{"compound": "hydroxylated α-Al2O3(1-102), with 4.1 terminal OH and 4.1 bridging OH per nm²", "system": "surface O atom (bonded to H and Al, and to Si of the adsorbate; donating an H bond to Cl; 0.2 Å above the adsorbate-free surface's top heavy atom) beside reacted SiCl4 (split into Cl3Si (on O) and Cl (on Al)), coverage 0.82 per nm²", "method": "PBEsol ΔSCF on r2SCAN+rVV10 geometries", "remark": "its lab check passed, but had no case like this; other products may be lower", "core-level O 1s binding energy (from the vacuum level of the adsorbate-free surface, calibrated to one measured line) [eV]": 538.50, "core-level O 1s binding-energy shift (relative to the substrate's own line) [eV]": 2.63}